Simulation summary

Calculations on the (001) facet of monoclinic Se3Sn4Te (No. 6) with r²SCAN+rVV10 yield a surface formation energy of 0.26 J/m^2.
Calculations on the (011) surface of CsPbF3 (Amm2) with r²SCAN+rVV10 yield a surface formation energy of 0.19 J/m^2.